Calculated properties

1. Pt7Ba3B2 (R-3m): DFT-r2SCAN electronic DOS at the Fermi energy 0.21 per eV per atom
2. Sn4Au3Ba (P4/mmm): DFT-r2SCAN electronic DOS at the Fermi energy 0.37 per eV per atom
3. AgMgBaSb2 (I-4m2): r2SCAN+rVV10 electronic DOS at the Fermi energy 0.38 per eV per atom
4. ZnRh5La2B2 (P4/mbm): DFT-r2SCAN electronic DOS at the Fermi energy 0.33 per eV per atom
5. ScBaSb (P4/nmm): r2SCAN+rVV10 electronic DOS at the Fermi energy 0.57 per eV per atom
6. Ni6FeV2 (C2/m): DFT-r2SCAN electronic DOS at the Fermi energy 0.80 per eV per atom
7. Al4Ag3 (R3m): DFT-r2SCAN electronic DOS at the Fermi energy 0.24 per eV per atom
8. Sn2ZrSc3N2 (P3m1): DFT-r2SCAN electronic DOS at the Fermi energy 0.37 per eV per atom
9. RuNi2Ta (I4/mmm): DFT-r2SCAN electronic DOS at the Fermi energy 0.41 per eV per atom
10. La2Ni2SbAs (P-6m2): DFT-r2SCAN electronic DOS at the Fermi energy 0.38 per eV per atom
11. Sc3PS2 (Immm): DFT-r2SCAN electronic DOS at the Fermi energy 0.42 per eV per atom
12. CaIn5S8 (F-43m): r2SCAN+rVV10 electronic DOS at the Fermi energy 0.21 per eV per atom
13. Au4Ag2Pd3 (C2/m): DFT-r2SCAN electronic DOS at the Fermi energy 0.29 per eV per atom
14. AgY2La (P4/mmm): DFT-r2SCAN electronic DOS at the Fermi energy 1.21 per eV per atom
15. Rh5NbSc2 (Pbam): DFT-r2SCAN electronic DOS at the Fermi energy 0.53 per eV per atom
16. ScRh4Si2 (Pnma): DFT-r2SCAN electronic DOS at the Fermi energy 0.39 per eV per atom
17. Ca3Cu3Zn (C2/m): DFT-r2SCAN electronic DOS at the Fermi energy 0.50 per eV per atom
18. Ga3Cu12Ge (P4/mmm): DFT-r2SCAN electronic DOS at the Fermi energy 0.29 per eV per atom
19. AlAu4Y2Si3 (P-4m2): DFT-r2SCAN electronic DOS at the Fermi energy 0.23 per eV per atom
20. SnPt2Pd8 (C2/m): DFT-r2SCAN electronic DOS at the Fermi energy 1.12 per eV per atom
21. Al3YLa2 (Cmmm): DFT-r2SCAN electronic DOS at the Fermi energy 0.33 per eV per atom
22. Zn2Au2Ba3Sb4 (P-3m1): r2SCAN+rVV10 electronic DOS at the Fermi energy 0.038 per eV per atom
23. Al2Au4ScLa (R-3m): DFT-r2SCAN electronic DOS at the Fermi energy 0.49 per eV per atom
24. Zn5Ni6Mn (Cmmm): DFT-r2SCAN electronic DOS at the Fermi energy 0.28 per eV per atom
25. In5Ni3Sc2 (Cmc21): DFT-r2SCAN electronic DOS at the Fermi energy 0.50 per eV per atom
26. CaCu4Sn2 (I4/mcm): DFT-r2SCAN electronic DOS at the Fermi energy 0.28 per eV per atom
27. Mg2Zn (P-62m): DFT-r2SCAN electronic DOS at the Fermi energy 0.28 per eV per atom
28. AgZr4C3 (P63/mmc): DFT-r2SCAN electronic DOS at the Fermi energy 0.41 per eV per atom
29. Al3Mn2 (P-1): DFT-r2SCAN electronic DOS at the Fermi energy 0.42 per eV per atom
30. AlNi2La2 (P4/mbm): DFT-r2SCAN electronic DOS at the Fermi energy 0.70 per eV per atom
31. PdSn4S3 (Pm): r2SCAN+rVV10 electronic DOS at the Fermi energy 0.16 per eV per atom
32. Pd4SnAs (Pnma): DFT-r2SCAN electronic DOS at the Fermi energy 0.29 per eV per atom